Simulation summary

| formula | system | theory | remark | Bader charge of the attacked Zr [e] | Bader charge of the leaving O [e] | Bader charge of the molecule's attacking H [e] | Bader charge of the transferred H [e] |
|---|---|---|---|---|---|---|---|
| amorphous Zr2Al2O7 | reaction Zr-O + H2 → Zr-H + H-O of one molecule with one Zr-O bond, at one 2.16 Å bond picked as typical, with the attacked Zr bonded to 6 O, and the leaving O to 1 Al and 2 Zr at angles of 117° and 125° to the bond, at the transition state | r2SCAN+rVV10 | a learned potential made the glass; other bonds change too; the attacked bond doesn't fully break | 2.69 | -1.42 | -0.43 | 0.41 |